At the r2SCAN on r2SCAN+rVV10 geometries level, a C atom (bonded to 3 H and C) of intact adsorbed acetic acid on bare amorphous Al2O3 (coverage 0.90 per nm²) (remark: one small patch, and a learned potential made the glass; at best metastable, as a reacted form is lower) shows an atoms-in-molecules (AIM) charge on C in the ground state of -0.01 e, a net Bader charge of the core-ionized carbon atom, core-hole charge included of -1.16 e and a ΔN_Bader of the adsorbate (core-hole state minus ground state, overestimates charge transfer) of 0.10.
At the r2SCAN on r2SCAN+rVV10 geometries level, a C atom (bonded to H and 2 C, and to La of the surface; one of 2 alike) of intact adsorbed aniline on clean hexagonal La2O3(0001) (surface coverage 0.83 nm⁻²) shows an atoms-in-molecules (AIM) charge on C in the ground state of -0.05 e.
According to r2SCAN on r2SCAN+rVV10 geometries, a C atom (bonded to H and 2 C, and to 2 Mo of the surface; one of 3 alike) of intact adsorbed HfCp(NMe2)3 on bare Mo(110) (coverage 0.89 per nm²) (remark: partly dissociated, with a bond stretched by over 18%) has an atoms-in-molecules (AIM) charge on C in the ground state of -0.28 e, a net Bader charge of the core-ionized carbon atom, core-hole charge included of -1.18 e, a ΔN_Bader of the adsorbate (core-hole state minus ground state, overestimates charge transfer) of 0.87 and a highest minus lowest initial-state C 1s core-level shift (CLS) among like atoms of 0.10 eV.
According to r2SCAN on r2SCAN+rVV10 geometries, a C atom (in a molecule with no bond to the surface; bonded to 2 H, C and Si) of intact adsorbed (3-aminopropyl)triethoxysilane on (0001)-oriented β-Si3N4 with surface concentrations of 6.0 × 10¹⁴ NH2/cm² and 6.0 × 10¹⁴ NH/cm² (surface coverage 0.67 nm⁻²) has an atoms-in-molecules (AIM) charge on C in the ground state of -0.73 e, a net Bader charge of the core-ionized carbon atom, core-hole charge included of -1.40 e and a ΔN_Bader of the adsorbate (core-hole state minus ground state, overestimates charge transfer) of 0.07.
At the r2SCAN on r2SCAN+rVV10 geometries level, a C atom (in C5H4; bonded to 2 C, and to 2 Ir of the surface) of the adsorbed product of the step C5H5* → C5H4* + H* (earlier: Cp is adsorbed alone) on Ir(111) (clean surface) (surface coverage 0.98 nm⁻²) (remark: the product may have lower forms) shows an atoms-in-molecules (AIM) charge on C in the ground state of -0.17 e, a net Bader charge of the core-ionized carbon atom, core-hole charge included of -0.97 e and a ΔN_Bader of the adsorbate (core-hole state minus ground state, overestimates charge transfer) of 1.05.
At the r2SCAN on r2SCAN+rVV10 geometries level, a C atom (bonded to 3 H and C; one of 6 alike) of intact adsorbed La(iPrCp)3 on SiO2(101) (α-cristobalite, single SiOH: 4.9 nm⁻²) (surface coverage 0.61 nm⁻²) shows an atoms-in-molecules (AIM) charge on C in the ground state of 0.10 e.
At the r2SCAN on r2SCAN+rVV10 geometries level, a C atom (in C9H17N2Zr; bonded to H, 2 C and Zr; one of 5 alike) of the adsorbed product of the step O-H* + ZrCp(NMe2)3 → O-Zr(C5H5)(NMe2)2* + HNMe2 on (2×1)-reconstructed Ge(100) surface with one Ge–OH and one Ge–H per dimer, all Ge–OH on the same side of the row (surface coverage 0.78 nm⁻²) (remark: the product may have lower forms) shows an atoms-in-molecules (AIM) charge on C in the ground state of -0.22 e, a net Bader charge of the core-ionized carbon atom, core-hole charge included of -1.27 e, a ΔN_Bader of the adsorbate (core-hole state minus ground state, overestimates charge transfer) of 0.14 and a highest minus lowest initial-state C 1s core-level shift (CLS) among like atoms of 0.21 eV.
According to DFT-r2SCAN, substitutional gallium on the silicon site paired with substitutional fluorine on the carbon site in 4H-SiC (P63mc) (4H, q = 0, Si site with 4 C at 1.89–1.90 Å and C site with 4 Si at 1.89 Å) has an avg. Bader charge (2 C sites, 3.2 Å from defect center) of -2.70 e, an avg. Bader charge (2 Si sites, 3.6 Å from defect center) of 2.77 e, an avg. Bader charge (2 Si sites, 3.8 Å from defect center) of 2.78 e, a Bader atomic charge at a single C site (distance to defect centre: 3.9 Å) of -2.78 e, a Bader atomic charge at a single C site (distance to defect centre: 5.2 Å) of -2.77 e and a Bader atomic charge at a single Si site (distance to defect centre: 5.4 Å) of 2.76 e.
At the r2SCAN on r2SCAN+rVV10 geometries level, a C atom (in C4H12N2Sb; bonded to 3 H and N; one of 4 alike) of the adsorbed product of the step Si-H* + Sb(NMe2)3 → Si-Sb(NMe2)2* + HNMe2 on Si(100)-(2×1) with the dangling bond of every dimer atom saturated by one H (surface coverage 0.85 nm⁻²) (remark: the product may have lower forms) shows an atoms-in-molecules (AIM) charge on C in the ground state of 0.39 e and a highest minus lowest initial-state C 1s core-level shift (CLS) among like atoms of 0.05 eV.
According to r2SCAN on r2SCAN+rVV10 geometries, a C atom (in C4H12N2Zr; bonded to 3 H and N; one of 4 alike) of the adsorbed product of the step O-H* + O-Zr(NMe2)3* → (O)2Zr(NMe2)2* + HNMe2 (earlier: Zr(NMe2)4 binds at O-H and loses NMe2 as HNMe2) on monoclinic ZrO2(-111) hydroxylated to 4.5 bridged OH groups/nm² (surface coverage 0.75 nm⁻²) (remark: the product may have lower forms) has an atoms-in-molecules (AIM) charge on C in the ground state of 0.34 e, a net Bader charge of the core-ionized carbon atom, core-hole charge included of -0.75 e, a ΔN_Bader of the adsorbate (core-hole state minus ground state, overestimates charge transfer) of 0.16 and a highest minus lowest initial-state C 1s core-level shift (CLS) among like atoms of 0.31 eV.
According to r2SCAN on r2SCAN+rVV10 geometries, a C atom (bonded to 2 O and C) of intact adsorbed acetic acid on amorphous HfO2 with 6.7 F per nm² (coverage 0.84 per nm²) (remark: one small patch, and a learned potential made the glass; the surface is metastable, as it has a lower form; at best metastable, as a reacted form is lower; a bond of the surface opens; less sure, as electrons probably drifted into a level that the hole pulls down) has a net Bader charge of the core-ionized carbon atom, core-hole charge included of 0.45 e and a ΔN_Bader of the adsorbate (core-hole state minus ground state, overestimates charge transfer) of 0.39.
At the r2SCAN on r2SCAN+rVV10 geometries level, a surface C atom (bonded to H and 3 C; 0.1 Å above the adsorbate-free surface's top heavy atom) beside reacted EtSH (split into C2H5S (on C) and H (on C)) on bare diamond(100), with symmetric dimers (2×1) (coverage 0.99 per nm²) (remark: other products may be lower) shows an atoms-in-molecules (AIM) charge on C in the ground state of 0.01 e and a net Bader charge of the core-ionized carbon atom, core-hole charge included of -0.94 e.
At the r2SCAN on r2SCAN+rVV10 geometries level, a C atom (bonded to 2 C and O) of intact adsorbed acetylacetone (enol) on buckled-dimer Si0.5Ge0.5(100)p(2×2) surface without adsorbates (surface coverage 0.82 nm⁻²) (remark: one random arrangement of the alloy; less sure, as electrons probably drifted into a level that the hole pulls down) shows a net Bader charge of the core-ionized carbon atom, core-hole charge included of -0.64 e and a ΔN_Bader of the adsorbate (core-hole state minus ground state, overestimates charge transfer) of 0.34.
According to r2SCAN on r2SCAN+rVV10 geometries, a C atom (bonded to 3 C) of intact adsorbed Ru(EtCp)2 on bare, unpassivated NiSi(010) (space group No. 62, Pnma setting, b shortest) (surface coverage 0.44 nm⁻²) (remark: the thin slab distorts; the surface is metastable, as it has a lower form; partly dissociated, with a bond stretched by over 18%) has an atoms-in-molecules (AIM) charge on C in the ground state of -0.07 e, a net Bader charge of the core-ionized carbon atom, core-hole charge included of -1.19 e and a ΔN_Bader of the adsorbate (core-hole state minus ground state, overestimates charge transfer) of 0.74.
According to r2SCAN on r2SCAN+rVV10 geometries, a C atom (in C2H5O; bonded to 3 H and C) of reacted EtOH (split into C2H5O (on Y) and H (on O)) on bare bixbyite Y2O3(111) (coverage 0.52 per nm²) (remark: other products may be lower) has an atoms-in-molecules (AIM) charge on C in the ground state of -0.06 e, a net Bader charge of the core-ionized carbon atom, core-hole charge included of -1.12 e and a ΔN_Bader of the adsorbate (core-hole state minus ground state, overestimates charge transfer) of 0.13.
At the r2SCAN on r2SCAN+rVV10 geometries level, a C atom (bonded to H, 2 C and Ru; one of 3 alike) of intact adsorbed (2,4-dimethylpentadienyl)(ethylcyclopentadienyl)ruthenium on clean RuAl(110) surface (surface coverage 1.00 nm⁻²) (remark: partly dissociated, with a bond stretched by over 18%) shows an atoms-in-molecules (AIM) charge on C in the ground state of -0.07 e and a ΔN_Bader of the adsorbate (core-hole state minus ground state, overestimates charge transfer) of 0.83.
According to r2SCAN on r2SCAN+rVV10 geometries, a C atom (in C3H9Si; bonded to 3 H and Si; C-Si 1.86 Å; one of 2 alike) of reacted SiMe3Cl (split into C3H9Si (on O) and Cl (on Ti)) on bare (110) surface of rutile TiO2 (surface coverage 0.87 nm⁻²) (remark: other products may be lower) has an atoms-in-molecules (AIM) charge on C in the ground state of -0.80 e, a net Bader charge of the core-ionized carbon atom, core-hole charge included of -1.44 e and a ΔN_Bader of the adsorbate (core-hole state minus ground state, overestimates charge transfer) of 0.14.
At the r2SCAN on r2SCAN+rVV10 geometries level, a C atom (in C3H9Si; bonded to 3 H and Si; one of 3 alike) of reacted SiHMe3 (split into C3H9Si (on O) and H (on Ga)) on pristine (010) facet of β-phase Ga2O3 (surface coverage 0.73 nm⁻²) (remark: the surface is metastable, as it has a lower form; other products may be lower) shows an atoms-in-molecules (AIM) charge on C in the ground state of -0.78 e, a net Bader charge of the core-ionized carbon atom, core-hole charge included of -1.41 e, a ΔN_Bader of the adsorbate (core-hole state minus ground state, overestimates charge transfer) of 0.09 and a highest minus lowest initial-state C 1s core-level shift (CLS) among like atoms of 0.30 eV.
According to r2SCAN on r2SCAN+rVV10 geometries, a C atom (in C3H9Si; bonded to 3 H and Si; one of 3 alike) of reacted SiMe3Cl (split into C3H9FSi (with F from the slab, with no bond to the surface) and Cl (on Ga)) on GaN(10-10), with one F on each top Ga and one H on each top N (surface coverage 1.01 nm⁻²) (remark: other products may be lower) has an atoms-in-molecules (AIM) charge on C in the ground state of -0.76 e, a net Bader charge of the core-ionized carbon atom, core-hole charge included of -1.42 e, a ΔN_Bader of the adsorbate (core-hole state minus ground state, overestimates charge transfer) of 0.11 and a highest minus lowest initial-state C 1s core-level shift (CLS) among like atoms of 0.16 eV.
According to r2SCAN on r2SCAN+rVV10 geometries, a C atom (bonded to 3 H and C) of intact adsorbed C2H5 on Cu(111) (clean surface) (surface coverage 1.14 nm⁻²) has an atoms-in-molecules (AIM) charge on C in the ground state of 0.01 e, a net Bader charge of the core-ionized carbon atom, core-hole charge included of -1.10 e and a ΔN_Bader of the adsorbate (core-hole state minus ground state, overestimates charge transfer) of 0.44.
According to r2SCAN on r2SCAN+rVV10 geometries, a C atom (bonded to 3 H and N; one of 8 alike) of intact adsorbed Ta(NMe2)5 on pristine (001) facet of C54-type TiSi2 (surface coverage 0.64 nm⁻²) (remark: the thin slab distorts; the surface is metastable, as it has a lower form; at best metastable, as a reacted form is lower; the hole is probably overscreened in this small cell) has a net Bader charge of the core-ionized carbon atom, core-hole charge included of -0.77 e and a ΔN_Bader of the adsorbate (core-hole state minus ground state, overestimates charge transfer) of 0.39.
According to r2SCAN on r2SCAN+rVV10 geometries, a C atom (bonded to 2 H, N and C; C-N 1.46 Å, C-C 1.53 Å; one of 3 alike) of intact adsorbed Hf(NEtMe)4 on (2×2)-O_hcp/Ru(0001) at θ_O = 0.25 (surface coverage 0.57 nm⁻²) (remark: the hole is probably overscreened in this small cell; a charge-transfer final state, so the main line may lie higher) has a net Bader charge of the core-ionized carbon atom, core-hole charge included of -0.72 e and a ΔN_Bader of the adsorbate (core-hole state minus ground state, overestimates charge transfer) of 0.46.
At the r2SCAN on r2SCAN+rVV10 geometries level, a C atom (in C2H5; bonded to 3 H and C, and to W of the surface; one of 2 alike) of the adsorbed product of the step ZnEt* → Zn* + Et* (earlier: ZnEt2 dissociates at its bond to Et) on bare W(110) (coverage 0.88 per nm²) (remark: the product may have lower forms) shows an atoms-in-molecules (AIM) charge on C in the ground state of -0.02 e, a net Bader charge of the core-ionized carbon atom, core-hole charge included of -1.11 e, a ΔN_Bader of the adsorbate (core-hole state minus ground state, overestimates charge transfer) of 0.61 and a highest minus lowest initial-state C 1s core-level shift (CLS) among like atoms of 0.17 eV.
At the DFT-r2SCAN level, an extra C atom in amorphous Ru72B28 (in one cell, at the highest saddle of the easiest endless path, with nearby atoms Ru 1.89, Ru 1.90, Ru 2.05, Ru 2.13, Ru 2.31 Å away) (remark: a learned potential made the glass) shows a q_Bader(C) of -0.67 e, an approximate partial volume of C of 7.0 Å^3 and a largest single-atom displacement in the host matrix (species: B) of 0.70 Å.